Simulation summary

InGaAlAsSb₂ (C222, no. 21) was studied in r²SCAN+D3(BJ) (remark: doubtful: it includes the strain energy of another functional's geometry), where its ΔE_mix vs. F222 In₂AlAsSb₂ and F222 Ga₂AlAsSb₂ equals 10.68 meV per atom.